Calculated properties

Compound & Case & Method & Remark & Decadic logarithm of the rate constant for release of the gaseous product from the surface in s⁻¹ at 250 °C & log10 of the reactive uptake coefficient at 250 °C \\
\hline
amorphous SiO$_{2}$ surface bearing 4.1 OH groups per nm² & reaction O-H* + HfCp(OMe)3 → O-Hf(C5H5)(OMe)2* + MeOH (HfCp(OMe)3 = (cyclopentadienyl)trimethoxohafnium) at a full inhibitor layer of (dimethylamino)trimethylsilane (bound by SiMe3(NMe2) + H* → SiC3H9* + C2H7N; 2.8 per nm²), less one molecule per cell,, 1.45 nm² cell, gas at 10 Pa & transition-state theory on r2SCAN+rVV10 & not checked against measurements; one patch of a glass that a learned potential made; the slab has a lower form; with estimated vibrations & 11.6 & -3.0 \\